Calculated properties

| formula | system | method | remark | result |
|---|---|---|---|---|
| hydrogen interstitial defect in amorphous In-Ga-Zn oxide of metal composition In:Ga:Zn = 2:1:2 | mean value over the sites | HISS + transition-state theory with r2SCAN prefactors | a learned potential made the glass; not checked against measurements; in r2SCAN it would probably ionise first at some sites | log10 of the lowest-barrier hop's rate per second (charge -1, H moves among the metals, at 100 °C) 0.7; log10 of the lowest-barrier hop's rate per second (charge -1, H moves among the metals, at 250 °C) 4.3; log10 of the lowest-barrier hop's rate per second (charge -1, H moves among the metals, at 400 °C) 6.3 |
| an O vacancy holding two H in amorphous InGaZnO4 of low density (5.53 g/cm³) | mean over sites | HSE06 + transition-state theory with r2SCAN prefactors | a learned potential made the glass; not checked against measurements | log10 of the lowest-barrier hop's rate per second (charge 0, from two H on metals to H2, at 100 °C) -5.5; log10 of the lowest-barrier hop's rate per second (charge 0, from two H on metals to H2, at 250 °C) -0.1; log10 of the lowest-barrier hop's rate per second (charge 0, from two H on metals to H2, at 400 °C) 2.9 |
| H_i in a-Ga-Zn-O (Ga:Zn = 2:1) | mean value over the sites | r2SCAN + transition-state theory | a learned potential made the glass; not checked against measurements | log10 of the lowest-barrier hop's rate per second (charge -1, from H on metal to a hydroxyl, at 100 °C) -6.2; log10 of the lowest-barrier hop's rate per second (charge -1, from H on metal to a hydroxyl, at 250 °C) -0.7; log10 of the lowest-barrier hop's rate per second (charge -1, from H on metal to a hydroxyl, at 400 °C) 2.4 |
| interstitial H$_2$ molecule in amorphous In-Ga-Zn oxide (In:Ga:Zn = 1:2:1) | mean of void-adjacent sites | HSE06 (relaxed in HSE06) + transition-state theory with r2SCAN prefactors | a learned potential made the glass; not checked against measurements | log10 of the lowest-barrier hop's rate per second (charge 0, H2 moves to another place, at 100 °C) -0.9; log10 of the lowest-barrier hop's rate per second (charge 0, H2 moves to another place, at 250 °C) 2.9; log10 of the lowest-barrier hop's rate per second (charge 0, H2 moves to another place, at 400 °C) 5.0 |